Formula  Space group  Case  Theory  Remark  Result
BaAgCuBi2  P4/nmm  on the lattice of BaAgCuSb2  HSE06  -  density of states within about 0.2 eV of the Fermi level 0.284 states/eV per atom
IrTa₂  I4/mmm, tetragonal  +1% uniaxial deformation along [001]  MS2  -  density of states within about 0.2 eV of the Fermi level 0.895 states/eV per atom; mean Fermi velocity 4.059 10⁵ m/s; energy relative to the unstrained cell 1.193 meV/atom; uniaxial stress, positive in tension 2.604 GPa
FeGe₂  I4/mcm, tetragonal  -  r2SCAN  doubtful: the average over energy may be far from the value at the Fermi level itself, and can even change the other way  density of states within about 0.2 eV of the Fermi level 0.401 states/eV per atom
In₃MgBa₄  R3̄m, rhombohedral  -  PBEsol  -  density of states within about 0.2 eV of the Fermi level 0.790 states/eV per atom; shear modulus (Hill average) 14.01 GPa; Young's modulus (Hill average) 35.19 GPa; elastic constant C11 50.26 GPa; elastic constant C12 14.13 GPa; elastic constant C13 7.82 GPa